DFT results

ordered GeS₀.₅Se₀.₅ [C2/m] by GGA-PBEsol -> enthalpy of formation -0.27 eV/atom